Simulation summary

[HLE16] Al2Ca2S5 (P-3m1, no. 164): directionally averaged hole effective mass (harmonic mean) = 1.058 m_0
[r²SCAN] Li2MgCdP2 (P-4m2): directionally averaged hole effective mass (harmonic mean) = 0.324 m_0, modulus of rigidity (Hill average) = 43.06 GPa, VRH Young's modulus = 103.6 GPa, elastic stiffness constant C11 = 117.3 GPa, elastic stiffness constant C12 = 27.60 GPa